Computed values

crystal; symmetry; system; functional; remark; result
NiCuN; P4/nmm, tetragonal; pressurized to 12 GPa; PBEsol; without LO-TO splitting; highest zone-center phonon frequency 552 cm-1
MnZnO2; P-4m2; -; HISS; doubtful; calculated band gap 1.82 eV
MgHgGe2As3P; P1, triclinic; -; r2SCAN; -; lowest optical phonon at the zone centre (negative if imaginary) 44.95 cm⁻¹
Pt2NiRu5; I4/mmm; on the lattice of Co2NiRu5; PBEsol; -; lowest optical phonon at the zone centre (negative if imaginary) 142.6 cm⁻¹
Sb4O2S2TeSe; Cm; -2% uniaxial strain along [010]; HSE06+D3(BJ); -; calculated band gap 1.11 eV
YZnPO; R-3m; +6.75% shear strain between [1-100] and [11-20]; PET-MAD-S 1.6+D3(BJ) (machine-learned potential); -; "energy relative to the unstrained cell 13.37 meV/atom; shear stress 3.966 GPa"
GaAl3As3Bi; R3m, rhombohedral; -; PET-OMAD-S (machine-learned potential); -; formation energy -0.23 eV/atom
BaRh2Cu; R-3m, rhombohedral; -; PET-OMAD-S (machine-learned potential); -; bulk modulus 73 GPa